Simulation summary

At the revTPSS level, Cu<sub>3</sub>Sb [Pm-3m, cubic] shows a formation energy from the elements of 0.04 eV/atom. When Cu3Sb (phase not stated) is measured, the formation enthalpy is -2.5 kcal/mol (298 K).

According to TM, Al<sub>2</sub>FeIr<sub>2</sub>PdTi<sub>2</sub> [P-4m2, tetragonal] has a formation energy from the elements of -0.81 eV/atom.

According to r2SCAN meta-GGA, Ba<sub>3</sub>Fe<sub>2</sub>GeO<sub>9</sub> [P-3m1, trigonal] has a formation energy from the elements of -2.23 eV/atom.

According to HSE06 hybrid DFT, Ba<sub>5</sub>La<sub>2</sub>SrZn<sub>8</sub> [I4/mmm, tetragonal] has a formation energy from the elements of -0.18 eV/atom.

At the r2SCAN meta-GGA level, Al<sub>2</sub>Au<sub>2</sub>C<sub>3</sub> [R3m, rhombohedral] shows a formation energy from the elements of 0.75 eV/atom.

At the GGA-PBEsol level, As<sub>2</sub>SiZn [Pna2<sub>1</sub>, orthorhombic] shows a formation energy from the elements of -0.16 eV/atom. Experimentally, As2SiZn (I-42d) has a formation enthalpy of -92.9 kJ/mol.

At the HSE06 hybrid DFT level, TaZn<sub>7</sub> [Fm-3m, cubic] shows a formation energy from the elements of -0.01 eV/atom.

At the r2SCAN meta-GGA level, Ca<sub>2</sub>Ni<sub>2</sub>O<sub>5</sub> [P4/mmm, tetragonal] shows a formation energy from the elements of -1.94 eV/atom.

According to r2SCAN meta-GGA, NaBa2O6At [Fm-3m] has a formation energy from the elements of -1.95 eV/atom.

According to SevenNet-0 (machine-learned potential), LaYO2Te [I4mm] has a formation energy from the elements of -3.01 eV/atom.

According to GGA-PBEsol, MgO<sub>4</sub>SnZn<sub>2</sub> [Pmm2, orthorhombic] has a formation energy from the elements of -1.66 eV/atom.

According to MACE-MPA-0 (machine-learned potential), NiPd<sub>4</sub>RuSi<sub>3</sub> [Amm2, orthorhombic] has a formation energy from the elements of -0.59 eV/atom.